- Pt in place of one Al atom 5.7 Å below the Al-terminated NiAl(100) surface: rev-vdW-DF2 perpendicular height of platinum measured from the outermost atoms of the clean surface -5.66 Å, shift of Pt from its lattice site 0.06 Å, minimum Pt–Ni interatomic distance 2.60 Å, minimum Pt–Al interatomic distance 2.74 Å, Bader effective charge of Pt -1.27 e, max. host atom displacement 0.16 Å